crystal & system & theory & result \\
\hline
gaseous AlHFCl⁻ & doublet, anion of: chlorofluorohydridoaluminium & ωB97X-D3(BJ) & Hirshfeld charge on the Al atom 0.02 e; Hirshfeld charge on the H atom -0.23 e; Hirshfeld charge on the F atom -0.39 e; Hirshfeld charge on the Cl atom -0.40 e; Hirshfeld spin population on the Al atom 0.81; Hirshfeld spin population on the H atom 0.08 \\
gaseous Al(acac)2 & name: bis(acetylacetonato)aluminium & ωB97X-D3(BJ) & Hirshfeld charge on the Al atom 0.60 e; least positive Hirshfeld charge on one acetylacetonato ligand -0.63 e; most positive Hirshfeld charge on one acetylacetonato ligand 0.02 e; Hirshfeld spin population on the Al atom 0.02; lowest Hirshfeld spin population on one acetylacetonato ligand 0.01; highest Hirshfeld spin population on one acetylacetonato ligand 0.97 \\
gaseous AlH(NH2)2 & name: diamidohydridoaluminium & ωB97X-D3(BJ) & Hirshfeld charge on the Al atom 0.54 e; Hirshfeld charge on the lone H on the central Al -0.16 e; Hirshfeld charge on each amido ligand -0.19 e \\